Q: What does r2SCAN+rVV10 give for amorphous Zr64Ti8Nb6Te22 oxide (remark: a learned potential made the glass)?
A: The harmonic cV at 100 K is 0.181 J/(g K), the harmonic cV at 150 K is 0.278 J/(g K), the harmonic cV at 200 K is 0.352 J/(g K), the harmonic cV at 250 K is 0.407 J/(g K), the harmonic cV at 300 K is 0.447 J/(g K) and the harmonic cV at 400 K is 0.498 J/(g K).

Task: estimate the r2SCAN+rVV10 result for non-crystalline tin zinc gallium aluminum oxide (Zn/(Sn+Zn+Ga+Al) = 0.2, Ga/(Sn+Zn+Ga+Al) = 0.14, Al/(Sn+Zn+Ga+Al) = 0.09) (remark: a learned potential made the glass).
Answer: harmonic cV at 100 K 0.174 J/(g K), harmonic cV at 150 K 0.260 J/(g K), harmonic cV at 200 K 0.328 J/(g K), harmonic cV at 250 K 0.379 J/(g K), harmonic cV at 300 K 0.418 J/(g K) and harmonic cV at 400 K 0.467 J/(g K)